At the PBEsol on HSE06 geometries level, an O vacancy with 2 N in place of 2 O beside it (charge 0; 1.0 Å into the amorphous InGaZnO4 from the interface; nearest its centre are In at 2.1 Å, In at 2.5 Å and N at 2.5 Å) in a stack of amorphous SiO2 on amorphous InGaZnO4 (remark: atoms' shifts narrowly missed their lab check; one small model of the interface; includes a wider rearrangement of the stack) shows an initial-state contribution to the defect-induced O 1s binding-energy shift of an atom 3.3 Å from the defect's center of -0.09 eV, an initial-state contribution to the defect-induced Zn 2p binding-energy shift of an atom 3.3 Å from the defect's center of -0.33 eV, an initial-state contribution to the defect-induced Zn 2p binding-energy shift of an atom 3.4 Å from the defect's center of -0.10 eV, an initial-state contribution to the defect-induced Ga 2p binding-energy shift of an atom 3.4 Å from the defect's center of 0.17 eV, a defect-induced O 1s BE shift without final-state effects (one atom 3.8 Å from the defect center, lower signed value of the 2 site types there) of -0.77 eV and an initial-state O 1s BE shift due to the defect for the atom with the higher of 2 distinct values 3.8 Å from its center of -0.23 eV.